Simulation summary

1. Na2CdGeO4 [No. 31]: DFT (r2SCAN) crystallographic density D_x 4.24 g/cm3, formation energy ΔE_cp relative to the most competing phases 9 meV atom⁻¹, cohesive energy (E_coh) 4.07 eV atom⁻¹
2. Cs3PdClF4 [Imm2]: r²SCAN+rVV10 crystallographic density D_x 3.92 g/cm3, cohesive energy (E_coh) 3.62 eV atom⁻¹
3. zinc silicate [No. 148]: r²SCAN+rVV10 crystallographic density D_x 4.29 g/cm3, formation energy ΔE_cp relative to the most competing phases -24 meV atom⁻¹, cohesive energy (E_coh) 5.09 eV atom⁻¹; vs observed: density = 4 g/cm³ (willemite, specific gravity of mineral)
4. NaCu3Te2 [No. 12]: DFT (r2SCAN) crystallographic density D_x 5.98 g/cm3, formation energy ΔE_cp relative to the most competing phases 36 meV atom⁻¹, cohesive energy (E_coh) 3.20 eV atom⁻¹
5. PrOs2Si2 [I4/mmm]: DFT (r2SCAN) crystallographic density D_x 10.92 g/cm3, formation energy ΔE_cp relative to the most competing phases -94 meV atom⁻¹, density of states at the Fermi energy 0.45 per eV per atom
6. Zn12Sb2S15 [No. 8]: r²SCAN+rVV10 crystallographic density D_x 4.12 g/cm3, formation energy ΔE_cp relative to the most competing phases 37 meV atom⁻¹, cohesive energy (E_coh) 3.30 eV atom⁻¹
7. BaPdHg [P63/mmc]: DFT (r2SCAN) crystallographic density D_x 8.50 g/cm3, formation energy ΔE_cp relative to the most competing phases -19 meV atom⁻¹, cohesive energy (E_coh) 2.83 eV atom⁻¹, density of states at the Fermi energy 0.38 per eV per atom
8. MgAl2SiP4 [No. 82]: DFT (r2SCAN) crystallographic density D_x 2.31 g/cm3, formation energy ΔE_cp relative to the most competing phases 38 meV atom⁻¹
9. NaCdIn2 [No. 63]: r²SCAN+rVV10 crystallographic density D_x 6.04 g/cm3, cohesive energy (E_coh) 2.11 eV atom⁻¹, density of states at the Fermi energy 0.225 per eV per atom
10. BaPdH2 [P4/mmm]: DFT (r2SCAN) crystallographic density D_x 6.63 g/cm3, formation energy ΔE_cp relative to the most competing phases 39 meV atom⁻¹, cohesive energy (E_coh) 3.26 eV atom⁻¹, density of states at the Fermi energy 0.21 per eV per atom
11. Ti2AlB2 [No. 65]: DFT (r2SCAN) crystallographic density D_x 4.23 g/cm3, cohesive energy (E_coh) 5.88 eV atom⁻¹, density of states at the Fermi energy 0.329 per eV per atom
12. CsSn2Cl5 [No. 140]: r²SCAN+rVV10 crystallographic density D_x 3.79 g/cm3, formation energy ΔE_cp relative to the most competing phases -12 meV atom⁻¹, cohesive energy (E_coh) 3.33 eV atom⁻¹
13. Ba5O4(O2) [No. 8]: DFT (PBEsol) crystallographic density D_x 6.02 g/cm3
14. Th2Se5 [Pbcn]: DFT (r2SCAN) crystallographic density D_x 8.25 g/cm3, formation energy ΔE_cp relative to the most competing phases -5 meV atom⁻¹, cohesive energy (E_coh) 5.28 eV atom⁻¹; vs observed: ThSe2.5 (alloy, tetragonal): density = 8.34 g/cm³ (X-ray)
15. olivine-type Ca2SnS4: r²SCAN+rVV10 crystallographic density D_x 2.94 g/cm3, formation energy ΔE_cp relative to the most competing phases 22 meV atom⁻¹, cohesive energy (E_coh) 4.51 eV atom⁻¹; vs observed: density = 2.9256 g/cm³ (orthorhombic, calculated from X-ray cell)
16. C54 RuAl2: DFT (r2SCAN) crystallographic density D_x 6.24 g/cm3, formation energy ΔE_cp relative to the most competing phases -82 meV atom⁻¹, cohesive energy (E_coh) 5.26 eV atom⁻¹; vs observed: density = 6.206 g/cm³ (X-ray)
17. Cs2LaYS4 [No. 166]: DFT (r2SCAN) crystallographic density D_x 4.16 g/cm3, formation energy ΔE_cp relative to the most competing phases 16 meV atom⁻¹, cohesive energy (E_coh) 4.80 eV atom⁻¹
18. SrSb3 [Pm-3m]: r²SCAN+rVV10 crystallographic density D_x 6.58 g/cm3, formation energy ΔE_cp relative to the most competing phases 148 meV atom⁻¹, cohesive energy (E_coh) 3.05 eV atom⁻¹, density of states at the Fermi energy 0.42 per eV per atom
19. La2Lu3Pd2Ag2 [No. 139]: DFT (r2SCAN) crystallographic density D_x 9.48 g/cm3, cohesive energy (E_coh) 4.39 eV atom⁻¹, density of states at the Fermi energy 0.782 per eV per atom
20. AgIrO3 [No. 63]: DFT (r2SCAN) crystallographic density D_x 9.80 g/cm3, formation energy ΔE_cp relative to the most competing phases 90 meV atom⁻¹, cohesive energy (E_coh) 4.25 eV atom⁻¹, density of states at the Fermi energy 0.47 per eV per atom
21. Li5H4F [No. 160]: DFT (r2SCAN) crystallographic density D_x 0.98 g/cm3, formation energy ΔE_cp relative to the most competing phases 39 meV atom⁻¹, cohesive energy (E_coh) 2.78 eV atom⁻¹
22. Mg6PdAl2 [P-62m]: DFT (PBE) crystallographic density D_x 2.85 g/cm3, formation energy ΔE_cp relative to the most competing phases 31 meV atom⁻¹, cohesive energy (E_coh) 2.36 eV atom⁻¹, density of states at the Fermi energy 0.36 per eV per atom
23. ZrZnInAl [P4/mmm]: DFT (r2SCAN) crystallographic density D_x 6.75 g/cm3, formation energy ΔE_cp relative to the most competing phases 6 meV atom⁻¹, density of states at the Fermi energy 0.22 per eV per atom
24. C14 Laves phase ScTc2 [P63/mmc]: DFT (r2SCAN) crystallographic density D_x 7.95 g/cm3, formation energy ΔE_cp relative to the most competing phases -109 meV atom⁻¹, cohesive energy (E_coh) 5.84 eV atom⁻¹, density of states at the Fermi energy 1.05 per eV per atom
25. lithium perrhenate [No. 88]: DFT (r2SCAN) crystallographic density D_x 5.53 g/cm3, formation energy ΔE_cp relative to the most competing phases 69 meV atom⁻¹, cohesive energy (E_coh) 5.34 eV atom⁻¹; vs observed: LiReO4 (phase not stated): density = 4.61 g/cm³
26. NaAuTe [Pnma]: r²SCAN+rVV10 crystallographic density D_x 6.95 g/cm3, formation energy ΔE_cp relative to the most competing phases 28 meV atom⁻¹, cohesive energy (E_coh) 3.04 eV atom⁻¹
27. NaBiS2 [C2/c]: DFT (r2SCAN) crystallographic density D_x 5.09 g/cm3, formation energy ΔE_cp relative to the most competing phases 18 meV atom⁻¹, cohesive energy (E_coh) 3.18 eV atom⁻¹
28. AlVBPO8 [P1]: DFT (r2SCAN) crystallographic density D_x 2.37 g/cm3, cohesive energy (E_coh) 6.04 eV atom⁻¹
29. CaMg5Sb4 [No. 164]: r²SCAN+rVV10 crystallographic density D_x 3.99 g/cm3, formation energy ΔE_cp relative to the most competing phases 5 meV atom⁻¹, cohesive energy (E_coh) 2.93 eV atom⁻¹
30. Ba2PbZrO6 [No. 127]: DFT (r2SCAN) crystallographic density D_x 7.29 g/cm3, formation energy ΔE_cp relative to the most competing phases 5 meV atom⁻¹, cohesive energy (E_coh) 5.72 eV atom⁻¹
31. La3AlB [No. 221]: DFT (r2SCAN) crystallographic density D_x 5.03 g/cm3, formation energy ΔE_cp relative to the most competing phases 279 meV atom⁻¹, cohesive energy (E_coh) 4.40 eV atom⁻¹, density of states at the Fermi energy 1.03 per eV per atom
32. Sc2NCl [P63/mmc]: r²SCAN+rVV10 crystallographic density D_x 3.96 g/cm3, formation energy ΔE_cp relative to the most competing phases 82 meV atom⁻¹, cohesive energy (E_coh) 5.58 eV atom⁻¹, density of states at the Fermi energy 0.22 per eV per atom